Computed values

Formula  Space group  Case  Functional  DOS near E_F (about ±0.4 eV) [states/eV per atom]
β-MoB2  R-3m  Se substituting for B (site 1 of 2), 1 in 16  OFR2  0.267
V3Mo3Sn2  No. 155  point defect Va_V^{0}, 32-atom cell  r2SCAN  0.659
Pd2InF8  No. 12  -  HSEsol  0.103
PdGaO2  No. 194  -  PBEsol  0.173